We ran r2SCAN+rVV10 on the reaction NH3(g) → NH2* + H* (dissociative adsorption; NH2 goes to the Ga atom and H to the N atom) at two top atoms that surface each other across a trough (bare Ga and bare N) on clean GaN(10-10) (1.32 nm² cell) (remark: this method missed its lab check on barriers) and found that its activation energy from the adsorbed state is 0.20 eV, its relative energy of the transition state (zero = separated reactants) is -1.46 eV and its activation energy of the reverse reaction is 0.23 eV.

When the reaction H2 → H* + H* on amorphous MoO3 with 4.1 OH/nm² (model of the native oxide on Mo) (simulation cell cross-section 1.46 nm²) is calculated with r2SCAN+rVV10 (remark: this method missed its lab check on barriers; one patch of a glass that a learned potential made), the activation barrier from the adsorbed state is 1.64 eV and the ΔETS (vs. separated reactants) is 1.52 eV.

We ran r2SCAN+rVV10 on the reaction H* + H* → H2(g) (recombinative desorption) at the two atoms of one dimer (Si-H and Si-H) on hydrogen-passivated silicon (001) 2×1 surface with one Sb neighbour in the top layer, at the nearest equivalent site not bonded to the reaction site (bare Sb (no H), cell area 2.36 nm²) (remark: this method missed its lab check on barriers) and found that its activation energy is 2.68 eV and its reverse barrier from the adsorbed products is 0.51 eV.

We ran ωB97M-V//r2SCAN+rVV10 on the reaction SiH2Cl2(g) → SiH2Cl* + Cl* (dissociative adsorption) at the two atoms of one dimer (bare Si and bare Si) on otherwise H-terminated Si0.5Ge0.5(001)-(2×1), coherently strained to Si (−2.0% strain) (periodic surface cell, 2.36 nm²) (remark: r2SCAN+rVV10 missed its lab check on barriers; one random arrangement of the alloy) and found that its activation energy from the adsorbed state is 0.13 eV, its relative energy of the transition state (zero = separated reactants) is -0.40 eV, its activation energy of the reverse reaction is 2.09 eV and its effective energy barrier (largest climb from any state to any later state on the path) is 0.13 eV.

We ran r2SCAN+rVV10 on the etch step (*O)2SiF2 + HF(g) + H2O(g) → (*O)SiF3 + *OH + H2O(g) (HF breaking the Si-O back bond, with H2O as the proton's relay) on amorphous SiO2 surface with 4.1 OH nm⁻² (initial bond lengths at one Si site: Si–F 1.58 and 1.58 Å, Si–O 1.59 and 1.61 Å, cell area 1.45 nm²) (remark: this method missed its lab check on barriers; one patch of a glass that a learned potential made; one site of one small amorphous model; the reference surface relaxed to a lower form; the surface is metastable, as it has a lower form) and found that its activation energy from the adsorbed state is 0.62 eV, its apparent activation barrier relative to the separated reactants is -0.67 eV and its energy barrier of the back reaction from an intermediate is 0.70 eV.

We ran rev-vdW-DF2//r2SCAN+rVV10 on the reaction Si2H6(g) → Si2H5* + H* (dissociative adsorption) at the two atoms of one dimer (bare Si and bare Si) on clean Si(001)-2×1, with one C atom just under the site (2.36 nm² cell) (remark: r2SCAN+rVV10 missed its lab check on barriers) and found that its activation energy from the adsorbed state is 0.25 eV, its relative energy of the transition state (zero = separated reactants) is -0.33 eV, its activation energy of the reverse reaction is 1.97 eV and its effective energy barrier (largest climb from any state to any later state on the path) is 0.25 eV.

We ran optB88-vdW//r2SCAN+rVV10 on the reaction Mo(NtBu)2(NMe2)* + H2 → MoH(NtBu)2* + HNMe2 on AlN(0001), with NH2 on three in four of the top Al atoms and NH3 on the rest, carrying the product of N-H* + Mo(NtBu)2(NMe2)2 → N-Mo(NtBu)2(NMe2)* + HNMe2 (simulation cell cross-section 1.00 nm²) (remark: not checked against measurements; the adsorbed and transition states count from slightly different forms of the surface; the polar slab has an unscreened field; the precursor's own reaction is doubtful; the reference surface relaxed to a lower form) and found that its activation barrier from the adsorbed state is 1.79 eV.

We ran r2SCAN+rVV10 on the reaction O-H* + SiMe2(NMe2)2 → O-SiMe2(NMe2)* + HNMe2 (SiMe2(NMe2)2 = bis(dimethylamino)dimethylsilane) on a-HfO2 with a surface OH coverage of 6.7 per nm² (simulation cell cross-section 1.19 nm²) (remark: this method missed its lab check on barriers; one patch of a glass that a learned potential made) and found that its activation barrier from the adsorbed state is 0.66 eV and its ΔETS (vs. separated reactants) is -0.57 eV.

We ran HSE06-D3(BJ)//r2SCAN+rVV10 on the etch step (*O)2(*SiF)SiF + HF(g) → (*O)2SiF2 + *SiHF (HF breaking the Si-Si dimer bond; O inserted in two of its back bonds) on Si(100)-(2×1), with one F on each dimer atom (1.18 nm² cell) (remark: r2SCAN+rVV10 missed its lab check on barriers) and found that its activation energy from the adsorbed state is 1.76 eV, its transition state energy ETS referenced to the free reactants is 1.53 eV, its reverse barrier height is 3.37 eV and its overall reaction barrier, taken as the greatest climb from any state to one after it is 1.76 eV.

When the ligand transfer F* + SiCl4 → Cl* + SiFCl3, which hands Cl to a top Al atom (originally bonded to 4 F and 2 O) on AlOF in the amorphous phase (1.39 nm^2 surface supercell) is calculated with r2SCAN+rVV10 (remark: this method missed its lab check on barriers; a lower path may exist; one site of one small amorphous model; the starting site has a lower form), the activation energy from the adsorbed state is 1.20 eV, the apparent activation barrier relative to the separated reactants is 0.68 eV, the reverse barrier from the adsorbed products is 1.61 eV and the overall energy barrier, desorption included (largest energy rise from any state to any later state) is 1.20 eV.

We ran r2SCAN+rVV10 on the reaction SiMe3(NMe2) → C5H14NSi* + H* (by C-H scission; SiMe3(NMe2) = (dimethylamino)trimethylsilane) on bare Ru(10-10) (0.92 nm² cell) (remark: this method missed its lab check on barriers; r2SCAN+rVV10's magnetism here may be an artefact) and found that its activation barrier from the adsorbed state is 0.39 eV and its ΔETS (vs. separated reactants) is -1.48 eV.

We ran rev-vdW-DF2//r2SCAN+rVV10 on the reaction InCp → In* + C5H5* (InCp = (cyclopentadienyl)indium) on a-Al2O3 with a surface OH coverage of 7.2 per nm² (simulation cell cross-section 1.11 nm²) (remark: r2SCAN+rVV10 missed its lab check on barriers; a higher saddle may lie on the way; one patch of a glass that a learned potential made; other bonds change too; the adsorbed molecule has a nearly broken bond; the slab has a lower form) and found that its activation barrier from the adsorbed state is 0.99 eV.

When the reaction Ru(chd)(CO)3 → Ru(CO)3* + chd* (with further changes of bonds; Ru(chd)(CO)3 = tricarbonyl(1,3-cyclohexadiene)ruthenium) on clean C54-TiSi2(001) (simulation cell cross-section 1.57 nm²) is calculated with r2SCAN+rVV10 (remark: this method missed its lab check on barriers; a lower path may exist; includes a rearrangement of the surface; other bonds change too; the adsorbed molecule has a nearly broken bond; the slab has a lower form), the activation barrier from the adsorbed state is 0.73 eV.

We ran optB88-vdW//r2SCAN+rVV10 on the reaction C2H3O2* + H* → AcOH at a full inhibitor layer of acetic acid (bound by AcOH + OH* → C2H3O2* + H2O; 3.4 per nm²) on model native oxide of W: a-WO3, 4.1 OH nm⁻² (simulation cell cross-section 1.46 nm²) (remark: r2SCAN+rVV10 missed its lab check on layers' densities and losses; a higher saddle may lie on the way; one patch of a glass that a learned potential made) and found that its activation barrier is 0.77 eV.

We ran ωB97M-V//r2SCAN+rVV10 with a CCSD(T) cluster correction on the reaction N-Si(SiCl3)Cl2* + H → N-Si(SiCl3)Cl* + HCl (ligand's removal by a hydrogen atom; following N-H* + Si2Cl6 → N-Si(SiCl3)Cl2* + HCl; the grafted Si is bonded to one NH of the surface; SiCl3 = trichlorosilyl) on β-Si3N4(0001), surface coverage 6.0 NH2 nm⁻² and 6.0 NH nm⁻² (periodic surface cell, 1.50 nm²) (remark: not checked against measurements) and found that its activation energy from the adsorbed state is 0.77 eV, its relative energy of the transition state (zero = separated reactants) is 0.80 eV, its reverse barrier from the adsorbed products is 0.78 eV and its overall activation energy, largest rise from any state to a later one, with desorption included is 0.80 eV.

We ran rev-vdW-DF2//r2SCAN+rVV10 on the reaction RuCp2 → Ru(C5H5)* + C5H5* (RuCp2 = bis(cyclopentadienyl)ruthenium) on bare Mo(110) (1.12 nm² cell) (remark: r2SCAN+rVV10 missed its lab check on barriers; a higher saddle may lie on the way; crowded by its periodic images; the adsorbed molecule has a nearly broken bond) and found that its activation barrier from the adsorbed state is 1.03 eV.